Relaxed structures from a DFT study of these cases:
- a Si vacancy with added 2 H near the interface of HfO2 on Si(001)
- a Si vacancy near the interface of HfO2 on Si(001)

They can include metastable forms and reference structures, such as a clean host or a free molecule. Learned potentials proposed many of the starting structures, and made any amorphous part.

A periodic cell (H6Hf39O90Si103, charge +1, net moment 1 μB), relaxed in r2SCAN:
238
Lattice="10.8885 0 0 0 10.8885 0 -0.3885 -0.5417 31.6355" pbc="T T T"
O 1.339 9.333 0.158
O 1.201 4.128 0.274
Si 7.649 8.366 0.37
Si 0.17 10.463 0.395
Si 5.374 10.7 0.419
Si 2.417 3.055 0.525
Si 10.879 5.171 0.645
Si 7.462 3.163 0.72
Si 5.84 4.954 0.714
Si 2.406 8.201 0.669
Si 1.249 1.295 1.664
Si 9.338 9.456 1.682
Si 6.554 1.32 1.827
Si 9.316 4.004 1.915
Si 3.988 4.081 1.915
Si 6.71 6.775 1.882
Si 3.942 9.481 1.862
Si 1.157 6.728 1.952
Si 8.026 -0.04 3.092
Si 10.739 2.58 3.129
Si 2.564 -0.006 3.157
Si 5.294 8.104 3.21
Si 10.642 8.13 3.182
Si 5.233 2.634 3.264
Si 2.6 5.421 3.253
Si 8.063 5.45 3.28
Si 9.367 1.279 4.522
Si 1.204 3.994 4.509
Si 1.169 9.501 4.497
Si 6.679 9.496 4.507
Si 3.889 1.292 4.606
Si 6.641 4.038 4.553
Si 3.925 6.783 4.601
Si 9.397 6.784 4.634
Si 5.304 -0.065 5.899
Si 10.708 -0.065 5.9
Si 2.538 2.671 5.927
Si 8.018 2.664 5.886
Si 5.28 5.389 5.925
Si 10.772 5.377 5.907
Si 2.529 8.146 5.897
Si 8.003 8.149 5.922
Si 9.383 4.031 7.243
Si 3.917 9.477 7.248
Si 1.174 1.304 7.255
Si 6.654 1.306 7.266
Si 3.911 4.033 7.285
Si 1.21 6.756 7.284
Si 6.648 6.765 7.251
Si 9.364 9.481 7.297
Si 2.549 -0.053 8.592
Si 5.283 2.667 8.629
Si 10.726 2.668 8.615
Si 8.031 5.411 8.585
Si 5.273 8.102 8.6
Si 8.001 -0.048 8.655
Si 2.567 5.395 8.665
Si 10.721 8.106 8.651
Si 6.674 4.06 9.933
Si 3.893 1.292 9.961
Si 9.378 1.333 9.986
Si 1.171 4.038 10.004
Si 9.36 6.736 10.008
Si 3.925 6.774 10.004
Si 6.609 9.449 9.974
Si 1.214 9.484 9.978
Si 5.216 -0.099 11.314
Si -0.131 -0.023 11.331
Si 8.04 2.743 11.31
Si 5.361 5.405 11.347
Si 7.949 8.073 11.346
Si 2.53 2.613 11.369
Si 10.717 5.381 11.402
Si 2.569 8.134 11.363
Si 6.598 1.356 12.489
Si 3.776 4.194 12.515
Si 9.35 9.48 12.577
Si 1.244 6.743 12.704
Si 1.173 1.31 12.805
Si 9.351 4.048 12.8
Si 6.632 6.738 12.817
Si 3.883 9.477 12.779
H 5.715 2.162 13.393
Si 7.97 0.036 13.812
Si 10.687 8.132 13.963
Si 5.215 8.09 14.14
Si 2.535 -0.045 14.184
Si -0.142 2.722 14.177
Si 2.664 5.396 14.153
Si 8.001 5.381 14.216
H 5.553 3.572 14.815
Si 6.659 9.604 15.161
Si 9.202 1.331 15.302
Si 9.457 6.781 15.417
Si 1.096 9.424 15.419
Si 1.289 4.088 15.531
Si 3.816 1.185 15.711
Si 6.616 4.144 15.704
Si 3.926 6.756 15.654
Si 8.092 8.355 16.454
Si 10.306 -0.27 16.561
Si 0.322 5.88 16.728
Si 1.969 7.639 16.66
Si 5.523 -0.035 16.78
Si 7.632 2.299 16.787
Si 2.911 3.004 16.919
Si 5.156 5.277 17.162
O 9.167 9.497 17.195
O 6.59 1.118 17.32
O 6.965 7.648 17.342
O 4.05 4.058 17.533
O 10.586 0.444 18.013
H 8.355 2.837 17.966
O 5.027 9.858 17.993
H 2.183 8.058 18.062
O -0.023 5.421 18.231
O 2.362 2.395 18.329
O 5.686 5.82 18.604
Hf 5.972 8.017 19.078
Hf 9.228 10.248 19.319
O 7.726 8.991 19.409
Hf 0.997 1.421 19.479
O 1.669 10.316 19.536
O 3.896 7.905 19.598
Hf 3.666 10.01 19.728
O 10.564 2.853 19.783
O 8.564 6.161 19.848
O 8.077 0.913 19.882
O 4.336 1.069 19.93
O 5.973 3.04 20.033
Hf 10.101 4.873 19.989
Hf 3.945 3.179 20.243
O 10.123 8.759 20.299
O 2.486 4.571 20.501
Hf 6.829 4.973 20.489
O 5.49 9.731 20.633
O 8.503 3.79 20.682
O 10.484 0.395 20.785
Hf 6.244 0.896 20.787
O 6.523 7.157 20.797
O 2.085 1.979 21.082
O 4.816 5.071 21.092
Hf 3.329 6.626 21.157
Hf 8.397 7.874 21.193
Hf 9.203 2.019 21.398
Hf 0.852 9.591 21.487
O 0.347 5.292 21.55
O 1.517 7.659 21.588
O 2.942 10.083 21.642
O 7.636 9.908 21.885
O 7.299 1.95 22.192
O 4.055 2.879 22.262
Hf 1.657 3.825 22.302
O 4.407 7.685 22.348
O 9.137 6.357 22.418
O 6.905 4.941 22.524
O -0.226 2.839 22.565
O 5.239 0.467 22.654
Hf 3.195 0.872 22.769
O 10.177 8.747 22.843
Hf 5.707 9.112 22.764
O 3.029 5.446 22.949
Hf 0.159 6.779 23.011
O 1.068 -0.233 23.27
Hf 5.013 4.541 23.251
O 7.432 7.984 23.268
O 9.222 0.79 23.398
O 2.037 2.273 23.694
Hf 8.624 9.776 23.732
Hf 7.843 6.025 24.033
Hf 0.206 1.493 24.101
Hf 6.782 1.501 24.108
O 0.86 5.054 24.068
O 5.985 3.26 24.432
O 1.631 7.745 24.355
O 6.685 10.368 24.437
O 3.297 -0.242 24.508
O 5.732 6.013 24.522
O 9.933 6.672 24.846
O 4.974 8.606 24.762
Hf 2.616 6.01 24.963
O 3.668 4.259 25.101
O 8.551 4.433 25.221
Hf 1.657 9.588 25.283
O 5.129 1.342 25.597
O 0.254 2.874 25.551
O 8.877 9.63 25.716
O 0.722 0.411 25.805
O 8.003 1.526 25.77
Hf 10.519 4.816 25.778
O 7.654 7.054 25.859
Hf 4.785 10.284 25.908
Hf 5.677 7.27 26.108
Hf 4.393 3.008 26.411
O 3.663 6.849 26.498
O 1.413 5.673 26.558
Hf 9.41 7.782 26.585
O 0.354 8.716 26.749
O 3.057 9.496 26.798
Hf 7.803 3.302 26.854
O 5.946 4.206 26.903
O 6.236 9.212 27.058
Hf 8.017 -0.12 27.319
O 2.516 2.708 27.345
Hf 0.486 1.838 27.371
O 9.78 3.393 27.367
O 9.897 6.003 27.52
O 4.498 0.334 27.947
O 9.825 0.509 27.877
O 7.097 1.713 28.02
Hf 2.338 6.681 28.131
O 6.122 6.745 28.118
O 8.898 8.91 28.226
O 1.44 0.232 28.559
O 3.682 5.303 28.687
Hf -0.062 9.732 28.692
O 4.739 2.964 28.765
O 7.832 4.334 28.751
Hf 3.13 9.94 28.819
Hf 5.865 4.903 28.883
Hf 10.097 4.635 29.026
O 1.65 8.475 29.016
O 0.541 2.987 29.1
O 6.943 -0.429 29.2
Hf 2.517 3.632 29.156
O 1.206 5.38 29.194
Hf 6.377 8.491 29.179
Hf 5.639 1.178 29.28
O 4.394 8.458 29.254
O 7.499 7.346 30.482
O 10.213 10.239 30.523
O 4.436 -0.028 30.656
O 2.793 2.421 30.732
O 5.36 4.858 30.802
H 7.293 2.286 30.879
O 9.772 5.113 30.925
H 2.67 6.982 31.15
O 6.104 9.009 31.579

A periodic cell (H6Hf39O90Si103, charge +1, net moment 1 μB), relaxed in r2SCAN:
238
Lattice="10.8885 0 0 0 10.8885 0 -0.3885 -0.5417 31.6355" pbc="T T T"
O 1.329 9.36 0.157
O 1.187 4.152 0.275
Si 7.639 8.389 0.378
Si 0.157 10.487 0.393
Si 5.362 10.719 0.421
Si 2.402 3.079 0.531
Si 10.865 5.196 0.642
Si 7.447 3.188 0.722
Si 5.827 4.98 0.714
Si 2.393 8.226 0.672
Si 1.232 1.321 1.665
Si 9.325 9.485 1.684
Si 6.535 1.348 1.83
Si 9.3 4.033 1.915
Si 3.972 4.114 1.913
Si 6.693 6.802 1.886
Si 3.926 9.508 1.865
Si 1.139 6.756 1.953
Si 8.011 -0.009 3.092
Si 10.724 2.61 3.129
Si 2.548 0.024 3.158
Si 5.279 8.132 3.212
Si 10.626 8.161 3.184
Si 5.215 2.67 3.265
Si 2.585 5.451 3.253
Si 8.048 5.479 3.281
Si 9.35 1.312 4.522
Si 1.188 4.026 4.509
Si 1.153 9.531 4.499
Si 6.662 9.528 4.505
Si 3.869 1.329 4.605
Si 6.623 4.073 4.557
Si 3.907 6.814 4.604
Si 9.381 6.814 4.634
Si 5.286 -0.027 5.891
Si 10.693 -0.029 5.902
Si 2.52 2.707 5.932
Si 8.002 2.698 5.885
Si 5.263 5.426 5.933
Si 10.758 5.412 5.905
Si 2.511 8.177 5.898
Si 7.984 8.181 5.919
Si 9.365 4.065 7.237
Si 3.9 9.521 7.237
Si 1.154 1.338 7.263
Si 6.636 1.34 7.262
Si 3.893 4.066 7.291
Si 1.196 6.784 7.287
Si 6.633 6.81 7.261
Si 9.35 9.51 7.293
Si 2.532 -0.02 8.593
Si 5.271 2.694 8.629
Si 10.707 2.722 8.619
Si 8.019 5.449 8.582
Si 10.705 8.139 8.649
Si 5.241 8.158 8.598
Si 7.984 -0.016 8.652
Si 2.549 5.43 8.665
Si 6.648 4.11 9.923
Si 3.865 1.336 9.962
Si 9.374 1.343 9.983
Si 1.169 4.053 10.013
Si 3.924 6.815 9.989
Si 9.352 6.765 10.011
Si 1.201 9.51 9.977
Si 6.613 9.483 9.987
Si 5.159 -0.06 11.339
Si -0.134 0.007 11.345
Si 8.04 2.82 11.302
Si 5.312 5.456 11.306
Si 2.527 2.675 11.365
Si 10.719 5.415 11.397
Si 7.938 8.096 11.361
Si 2.554 8.156 11.351
Si 6.767 1.237 12.359
Si 3.951 4.077 12.595
Si 9.366 9.482 12.58
Si 1.26 6.752 12.715
Si 1.204 1.326 12.797
Si 9.38 4.066 12.808
Si 6.619 6.727 12.795
Si 3.867 9.466 12.8
H 4.92 3.212 13.349
Si 7.98 0.035 13.861
Si 10.7 8.13 13.968
Si 2.685 5.382 14.097
Si 5.216 8.069 14.137
Si 2.529 -0.051 14.204
Si -0.117 2.721 14.173
Si 7.99 5.371 14.202
H 4.912 1.834 14.719
Si 6.668 9.563 15.169
Si 9.245 1.327 15.316
Si 9.473 6.754 15.408
Si 1.113 9.405 15.435
Si 1.334 4.077 15.509
Si 3.929 6.713 15.639
Si 3.932 1.192 15.652
Si 6.726 4.142 15.768
Si 8.113 8.319 16.453
Si 10.323 10.588 16.568
Si 0.343 5.846 16.716
Si 1.987 7.606 16.659
Si 5.541 -0.076 16.8
Si 7.67 2.261 16.811
Si 2.934 2.956 16.897
Si 5.149 5.234 17.145
O 9.175 9.473 17.195
O 6.612 1.083 17.319
O 6.976 7.628 17.338
O 4.046 4.022 17.544
O 10.588 0.416 18.02
H 8.383 2.747 18.017
O 5.032 9.823 18.007
H 2.188 8.027 18.063
O -0.017 5.393 18.218
O 2.345 2.308 18.268
O 5.684 5.788 18.586
Hf 5.973 7.985 19.068
Hf 9.23 10.225 19.32
O 7.722 8.972 19.409
Hf 1.003 1.396 19.476
O 1.673 10.289 19.544
O 3.899 7.88 19.599
Hf 3.672 9.985 19.739
O 10.575 2.833 19.784
O 8.573 6.142 19.847
O 8.084 0.891 19.886
O 4.35 1.046 19.929
O 5.986 3.019 20.032
Hf 10.11 4.853 19.978
Hf 3.964 3.157 20.255
O 10.122 8.737 20.303
O 2.494 4.545 20.494
Hf 6.836 4.949 20.484
O 5.49 9.704 20.645
O 8.513 3.771 20.679
O 10.488 0.373 20.786
Hf 6.255 0.86 20.794
O 6.525 7.127 20.784
O 2.1 1.962 21.075
O 4.823 5.048 21.092
Hf 3.334 6.605 21.157
Hf 8.393 7.852 21.188
Hf 9.209 2 21.397
O 0.352 5.277 21.542
Hf 0.855 9.573 21.49
O 1.522 7.642 21.588
O 2.947 10.063 21.651
O 7.631 9.903 21.887
O 7.304 1.932 22.192
O 4.071 2.857 22.269
Hf 1.657 3.809 22.295
O 4.414 7.66 22.349
O 9.14 6.344 22.418
O 6.912 4.927 22.521
O -0.221 2.823 22.562
O 5.243 0.448 22.66
Hf 3.199 0.856 22.772
O 10.181 8.735 22.847
Hf 5.704 9.096 22.771
O 3.032 5.423 22.946
Hf 0.162 6.764 23.008
O 1.073 -0.246 23.272
Hf 5.022 4.526 23.253
O 7.431 7.97 23.259
O 9.229 0.774 23.397
O 2.04 2.261 23.689
Hf 8.625 9.763 23.728
Hf 7.845 6.014 24.031
Hf 0.21 1.48 24.102
Hf 6.783 1.489 24.107
O 0.86 5.041 24.064
O 6.003 3.254 24.437
O 1.635 7.731 24.353
O 6.688 10.355 24.445
O 3.298 -0.255 24.511
O 5.734 6.002 24.521
O 9.935 6.662 24.844
O 4.972 8.595 24.764
Hf 2.618 5.995 24.96
O 3.673 4.244 25.102
O 8.553 4.424 25.218
Hf 1.658 9.575 25.284
O 5.125 1.335 25.59
O 0.256 2.864 25.55
O 8.883 9.622 25.713
O 0.727 0.4 25.806
O 8.006 1.517 25.766
Hf 10.52 4.805 25.775
O 7.655 7.048 25.854
Hf 4.787 10.276 25.908
Hf 5.678 7.259 26.108
Hf 4.39 2.996 26.418
O 3.662 6.838 26.494
O 1.413 5.661 26.554
Hf 9.413 7.774 26.582
Hf 7.799 3.296 26.846
O 0.359 8.703 26.75
O 3.059 9.486 26.8
O 5.941 4.201 26.903
O 6.238 9.205 27.057
Hf 8.018 -0.127 27.313
O 2.514 2.7 27.348
Hf 0.484 1.831 27.371
O 9.775 3.384 27.363
O 9.897 5.994 27.515
O 4.497 0.333 27.942
O 9.824 0.501 27.873
O 7.092 1.707 28.01
Hf 2.332 6.678 28.124
O 6.123 6.742 28.119
O 8.899 8.903 28.223
O 1.438 0.227 28.561
O 7.829 4.329 28.747
O 3.677 5.302 28.684
Hf -0.065 9.726 28.696
O 4.737 2.962 28.772
Hf 3.128 9.938 28.818
Hf 5.862 4.899 28.882
Hf 10.09 4.63 29.023
O 1.649 8.471 29.017
O 0.535 2.984 29.099
O 6.944 -0.43 29.197
Hf 2.511 3.633 29.156
O 1.201 5.378 29.19
Hf 6.377 8.491 29.177
Hf 5.639 1.175 29.277
O 4.396 8.461 29.258
O 7.495 7.363 30.493
O 10.201 10.252 30.518
O 4.427 -0.018 30.651
O 2.781 2.436 30.74
O 5.357 4.879 30.8
H 7.276 2.309 30.881
O 9.763 5.13 30.916
H 2.66 7.004 31.157
O 6.094 9.03 31.588

A periodic cell (H6Hf39O90Si103, charge +2), relaxed in r2SCAN:
238
Lattice="10.8885 0 0 0 10.8885 0 -0.3885 -0.5417 31.6355" pbc="T T T"
O 1.326 9.339 0.165
O 1.186 4.133 0.287
Si 7.642 8.376 0.375
Si 0.16 10.471 0.393
Si 5.366 10.708 0.417
Si 2.406 3.065 0.527
Si 10.865 5.18 0.643
Si 7.451 3.168 0.722
Si 5.831 4.961 0.714
Si 2.396 8.207 0.668
Si 1.237 1.304 1.667
Si 9.327 9.467 1.687
Si 6.539 1.329 1.831
Si 9.3 4.014 1.916
Si 3.977 4.092 1.92
Si 6.696 6.785 1.885
Si 3.931 9.49 1.86
Si 1.143 6.737 1.953
Si 8.012 -0.03 3.093
Si 10.724 2.59 3.127
Si 2.552 0.003 3.155
Si 5.28 8.114 3.209
Si 10.628 8.14 3.183
Si 5.217 2.643 3.268
Si 2.582 5.429 3.254
Si 8.047 5.459 3.28
Si 9.354 1.287 4.52
Si 1.188 4 4.508
Si 1.158 9.507 4.497
Si 6.666 9.503 4.505
Si 3.873 1.298 4.609
Si 6.629 4.045 4.553
Si 3.913 6.789 4.598
Si 9.384 6.791 4.634
Si 5.291 -0.058 5.897
Si 10.694 -0.055 5.899
Si 2.519 2.679 5.928
Si 8.003 2.671 5.885
Si 5.264 5.396 5.923
Si 10.756 5.383 5.906
Si 2.516 8.152 5.895
Si 7.986 8.157 5.921
Si 9.37 4.035 7.241
Si 6.638 6.766 7.248
Si 3.908 9.479 7.244
Si 1.157 1.309 7.256
Si 6.641 1.312 7.262
Si 3.898 4.035 7.28
Si 1.199 6.76 7.279
Si 9.352 9.486 7.292
Si 2.538 -0.047 8.585
Si 5.269 2.673 8.626
Si 10.704 2.674 8.621
Si 8.016 5.414 8.585
Si 5.261 8.104 8.598
Si 10.707 8.112 8.645
Si 7.986 -0.039 8.652
Si 2.552 5.398 8.659
Si 6.659 4.062 9.932
Si 3.884 1.294 9.954
Si 9.351 1.338 9.994
Si 1.158 4.043 9.998
Si 9.35 6.737 10
Si 3.917 6.769 9.996
Si 6.606 9.446 9.966
Si 1.203 9.49 9.964
Si 5.206 -0.098 11.305
Si 10.744 -0.019 11.318
Si 8.005 2.75 11.329
Si 2.551 8.132 11.344
Si 7.943 8.076 11.344
Si 2.521 2.62 11.359
Si 5.35 5.406 11.35
Si 10.702 5.385 11.398
Si 6.587 1.328 12.51
Si 3.764 4.192 12.514
Si 9.36 9.472 12.569
Si 1.238 6.744 12.692
Si 1.154 1.322 12.785
Si 9.337 4.056 12.796
Si 6.629 6.741 12.812
Si 3.887 9.454 12.752
H 5.699 2.032 13.502
Si 7.989 0.023 13.809
Si 10.702 8.14 13.956
Si 2.522 -0.048 14.137
Si 2.655 5.41 14.14
Si 5.207 8.092 14.142
Si -0.161 2.726 14.169
Si 8.001 5.398 14.217
H 5.567 3.595 14.802
Si 6.649 9.615 15.148
Si 9.192 1.336 15.305
Si 9.458 6.803 15.41
Si 1.103 9.43 15.434
Si 1.264 4.11 15.501
Si 3.748 1.119 15.725
Si 6.619 4.164 15.706
Si 3.92 6.759 15.65
Si 8.082 8.365 16.466
Si 10.303 -0.258 16.564
Si 0.317 5.896 16.733
Si 1.976 7.646 16.671
Si 5.514 -0.048 16.79
Si 7.619 2.311 16.785
Si 2.89 3.039 16.876
Si 5.149 5.285 17.161
O 9.164 9.504 17.186
O 6.541 1.147 17.289
O 6.961 7.639 17.337
O 4.032 4.063 17.495
O 10.589 0.439 18.015
H 8.338 2.825 17.974
O 5.03 9.845 17.99
H 2.196 8.063 18.072
O 2.338 2.304 18.211
O -0.016 5.42 18.227
O 5.67 5.817 18.606
Hf 5.977 8.003 19.094
Hf 9.242 10.242 19.325
O 7.738 8.982 19.401
Hf 1.013 1.417 19.479
O 1.678 10.308 19.535
O 3.902 7.899 19.601
Hf 3.674 10.004 19.741
O 10.586 2.854 19.776
O 8.573 6.152 19.843
O 8.091 0.909 19.872
O 4.37 1.06 19.924
O 6.007 3.043 20.028
Hf 10.114 4.869 19.994
Hf 3.995 3.169 20.299
O 10.136 8.751 20.299
O 2.517 4.553 20.495
Hf 6.851 4.96 20.507
O 5.504 9.707 20.63
O 8.528 3.785 20.7
O 10.499 0.392 20.78
Hf 6.27 0.854 20.798
O 6.537 7.144 20.801
O 2.121 1.979 21.067
O 4.839 5.059 21.117
Hf 3.341 6.615 21.166
Hf 8.412 7.869 21.194
Hf 9.216 2.009 21.405
O 0.371 5.293 21.544
Hf 0.863 9.584 21.491
O 1.534 7.656 21.592
O 2.955 10.075 21.645
O 7.645 9.915 21.878
O 7.309 1.933 22.194
O 4.099 2.855 22.292
Hf 1.665 3.822 22.301
O 9.154 6.353 22.412
O 4.419 7.676 22.352
O 6.929 4.93 22.537
O -0.21 2.835 22.559
O 5.25 0.438 22.658
Hf 3.205 0.855 22.787
O 10.191 8.746 22.841
Hf 5.718 9.1 22.778
O 3.042 5.433 22.951
Hf 0.174 6.777 23.014
O 1.086 -0.231 23.265
Hf 5.037 4.538 23.275
O 7.451 7.985 23.262
O 9.244 0.786 23.39
O 2.049 2.272 23.686
Hf 8.637 9.777 23.734
Hf 7.863 6.026 24.037
Hf 0.22 1.491 24.104
Hf 6.788 1.498 24.113
O 0.869 5.049 24.066
O 1.642 7.74 24.357
O 6.705 10.363 24.444
O 3.303 -0.254 24.515
O 6.023 3.267 24.458
O 5.749 6.017 24.523
O 9.944 6.672 24.844
O 4.987 8.606 24.764
Hf 2.626 6.004 24.967
O 3.686 4.255 25.106
O 8.564 4.435 25.22
Hf 1.664 9.579 25.295
O 5.127 1.34 25.582
O 0.269 2.872 25.553
O 8.9 9.63 25.714
O 0.731 0.406 25.805
O 8.018 1.524 25.764
Hf 10.53 4.811 25.779
O 7.665 7.058 25.859
Hf 4.794 10.283 25.915
Hf 5.688 7.268 26.114
Hf 4.401 3.002 26.423
O 3.671 6.848 26.497
O 1.422 5.668 26.558
Hf 9.421 7.779 26.589
Hf 7.806 3.304 26.844
O 0.369 8.707 26.76
O 3.067 9.492 26.805
O 5.948 4.211 26.91
O 6.248 9.212 27.059
Hf 8.028 -0.12 27.315
O 2.523 2.708 27.348
Hf 0.493 1.837 27.374
O 9.783 3.389 27.364
O 9.905 5.998 27.517
O 4.505 0.339 27.943
O 9.833 0.507 27.878
O 7.095 1.712 28.004
Hf 2.341 6.684 28.131
O 6.134 6.747 28.121
O 8.905 8.909 28.226
O 1.446 0.232 28.563
O 7.837 4.332 28.749
O 3.687 5.309 28.688
Hf -0.055 9.731 28.697
O 4.744 2.966 28.772
Hf 3.138 9.943 28.824
Hf 5.873 4.905 28.886
Hf 10.097 4.632 29.023
O 1.661 8.478 29.027
O 0.545 2.989 29.101
O 6.953 -0.424 29.201
Hf 2.522 3.638 29.156
O 1.209 5.382 29.195
Hf 6.389 8.496 29.176
Hf 5.649 1.18 29.276
O 4.409 8.466 29.259
O 7.5 7.352 30.491
O 10.206 10.246 30.524
O 4.433 -0.02 30.654
O 2.789 2.434 30.741
O 5.356 4.865 30.805
H 7.285 2.288 30.884
O 9.764 5.119 30.922
H 2.66 6.985 31.152
O 6.102 9.021 31.59

A periodic cell (H6Hf39O90Si103, charge +2), relaxed in r2SCAN:
238
Lattice="10.8885 0 0 0 10.8885 0 -0.3885 -0.5417 31.6355" pbc="T T T"
O 1.341 9.36 0.165
O 1.192 4.151 0.289
Si 7.649 8.392 0.379
Si 0.165 10.483 0.392
Si 5.373 10.723 0.423
Si 2.408 3.078 0.532
Si 10.867 5.195 0.642
Si 7.458 3.184 0.723
Si 5.838 4.976 0.714
Si 2.405 8.223 0.669
Si 1.239 1.318 1.669
Si 9.335 9.483 1.692
Si 6.546 1.348 1.837
Si 9.306 4.029 1.919
Si 3.984 4.112 1.919
Si 6.702 6.8 1.887
Si 3.938 9.506 1.864
Si 1.147 6.755 1.952
Si 8.021 -0.011 3.096
Si 10.733 2.607 3.13
Si 2.559 0.02 3.156
Si 5.287 8.129 3.212
Si 10.638 8.158 3.186
Si 5.225 2.666 3.269
Si 2.59 5.449 3.252
Si 8.056 5.475 3.282
Si 9.357 1.313 4.523
Si 1.194 4.025 4.508
Si 1.161 9.532 4.501
Si 6.667 9.528 4.505
Si 3.874 1.328 4.605
Si 6.632 4.075 4.561
Si 3.913 6.814 4.603
Si 9.385 6.814 4.635
Si 5.293 -0.028 5.89
Si 10.701 -0.029 5.902
Si 2.526 2.705 5.93
Si 8.011 2.696 5.888
Si 5.266 5.425 5.93
Si 10.764 5.406 5.905
Si 2.518 8.175 5.898
Si 7.988 8.18 5.918
Si 9.372 4.067 7.241
Si 3.901 9.525 7.235
Si 1.157 1.341 7.261
Si 6.638 1.343 7.258
Si 3.895 4.068 7.286
Si 1.197 6.787 7.283
Si 6.633 6.812 7.256
Si 9.351 9.513 7.288
Si 2.533 -0.018 8.592
Si 7.985 -0.014 8.646
Si 5.272 2.695 8.625
Si 10.719 2.72 8.627
Si 8.018 5.45 8.576
Si 10.704 8.139 8.645
Si 5.243 8.16 8.594
Si 2.553 5.427 8.662
Si 6.645 4.115 9.915
Si 3.867 1.341 9.96
Si 9.372 1.343 9.978
Si 1.184 4.054 10.021
Si 3.917 6.822 9.98
Si 9.348 6.766 10.001
Si 1.197 9.515 9.97
Si 6.61 9.49 9.978
Si 5.156 -0.061 11.333
Si -0.137 0.007 11.341
Si 8.031 2.817 11.29
Si 5.309 5.461 11.297
Si 7.939 8.104 11.349
Si 2.546 8.157 11.343
Si 2.549 2.673 11.387
Si 10.717 5.417 11.383
Si 6.759 1.241 12.354
Si 3.959 4.104 12.617
Si 9.357 9.488 12.578
Si 1.242 6.76 12.703
Si 1.196 1.326 12.795
Si 9.382 4.059 12.786
Si 6.595 6.76 12.776
Si 3.855 9.472 12.787
H 4.954 3.327 13.447
Si 7.967 0.034 13.858
Si 10.68 8.123 13.96
Si 2.656 5.398 14.088
Si 7.983 5.384 14.148
Si 5.199 8.086 14.138
Si 2.51 -0.063 14.192
Si -0.128 2.724 14.168
H 4.892 1.822 14.704
Si 6.655 9.572 15.173
Si 9.239 1.32 15.307
Si 9.456 6.752 15.424
Si 1.092 9.395 15.429
Si 1.318 4.078 15.498
Si 3.909 1.178 15.635
Si 3.898 6.73 15.622
Si 6.826 4.253 15.831
Si 8.09 8.322 16.463
Si 10.314 10.584 16.57
Si 0.331 5.835 16.723
Si 1.962 7.606 16.668
Si 5.52 -0.068 16.8
Si 7.669 2.253 16.799
Si 2.915 2.942 16.873
Si 5.106 5.269 17.136
O 9.164 9.469 17.188
O 6.576 1.12 17.299
O 6.952 7.618 17.335
O 4.059 4.007 17.45
O 10.583 0.414 18.016
H 8.363 2.803 17.992
O 5.025 9.833 18.006
H 2.172 8.027 18.07
O -0.029 5.376 18.217
O 2.34 2.308 18.252
O 5.644 5.791 18.576
Hf 5.963 7.989 19.085
Hf 9.234 10.223 19.325
O 7.722 8.969 19.402
Hf 1.008 1.4 19.481
O 1.67 10.29 19.538
O 3.89 7.879 19.598
Hf 3.664 9.984 19.746
O 10.572 2.829 19.779
O 8.567 6.132 19.838
O 8.085 0.893 19.871
O 4.364 1.037 19.939
O 5.995 3.028 20.019
Hf 10.106 4.847 19.991
Hf 3.983 3.146 20.293
O 10.122 8.729 20.3
O 2.506 4.534 20.497
Hf 6.84 4.938 20.503
O 5.489 9.682 20.64
O 8.518 3.767 20.698
O 10.488 0.369 20.783
Hf 6.266 0.824 20.802
O 6.525 7.116 20.782
O 2.108 1.957 21.076
O 4.829 5.042 21.11
Hf 3.331 6.597 21.163
Hf 8.395 7.847 21.186
Hf 9.208 1.99 21.406
O 0.36 5.276 21.543
Hf 0.852 9.569 21.494
O 1.523 7.639 21.59
O 2.943 10.057 21.651
O 7.626 9.912 21.878
O 7.298 1.918 22.191
O 4.088 2.841 22.29
Hf 1.656 3.806 22.301
O 9.142 6.339 22.409
O 4.412 7.654 22.35
O 6.918 4.917 22.532
O -0.219 2.819 22.56
O 5.24 0.424 22.663
Hf 3.196 0.843 22.785
O 10.179 8.732 22.841
Hf 5.7 9.087 22.782
O 3.033 5.417 22.951
Hf 0.162 6.762 23.011
O 7.436 7.972 23.25
O 1.075 -0.248 23.271
Hf 5.027 4.523 23.271
O 9.234 0.771 23.389
O 2.04 2.257 23.69
Hf 8.625 9.763 23.729
Hf 7.851 6.015 24.034
Hf 0.21 1.476 24.106
Hf 6.777 1.485 24.11
O 0.859 5.036 24.064
O 1.633 7.726 24.355
O 3.295 -0.267 24.516
O 6.02 3.257 24.454
O 5.738 6.005 24.522
O 6.694 10.35 24.451
O 9.933 6.661 24.841
O 4.973 8.593 24.766
Hf 2.617 5.991 24.963
O 3.678 4.241 25.105
O 8.554 4.426 25.215
Hf 1.656 9.567 25.292
O 5.115 1.333 25.578
O 0.258 2.86 25.552
O 8.897 9.622 25.709
O 0.726 0.394 25.808
O 8.01 1.515 25.759
Hf 10.519 4.8 25.776
O 7.655 7.052 25.852
Hf 4.788 10.274 25.913
Hf 5.677 7.256 26.114
Hf 4.389 2.991 26.425
O 3.66 6.835 26.497
O 1.411 5.654 26.554
Hf 9.412 7.771 26.584
Hf 7.793 3.297 26.838
O 0.363 8.693 26.761
O 3.061 9.479 26.805
O 5.935 4.206 26.906
O 6.241 9.205 27.056
Hf 8.02 -0.125 27.306
Hf 0.483 1.829 27.375
O 2.511 2.701 27.35
O 9.77 3.38 27.362
O 9.894 5.989 27.513
O 4.494 0.337 27.939
O 9.824 0.498 27.876
O 7.085 1.708 27.997
Hf 2.321 6.674 28.124
O 6.124 6.744 28.122
O 8.895 8.9 28.222
O 1.437 0.224 28.564
O 7.826 4.328 28.745
O 3.672 5.306 28.692
Hf -0.064 9.723 28.695
O 4.735 2.964 28.772
Hf 3.13 9.934 28.819
Hf 5.861 4.901 28.882
Hf 10.08 4.624 29.021
O 1.656 8.469 29.025
O 0.531 2.982 29.102
O 6.949 -0.424 29.194
Hf 2.507 3.635 29.156
O 1.193 5.375 29.191
Hf 6.393 8.496 29.174
Hf 5.64 1.176 29.272
O 4.416 8.48 29.274
O 7.507 7.366 30.497
O 10.2 10.243 30.522
O 4.441 -0.004 30.663
O 2.785 2.44 30.744
O 5.361 4.878 30.804
H 7.293 2.303 30.886
O 9.759 5.121 30.921
H 2.67 7 31.155
O 6.111 9.038 31.601
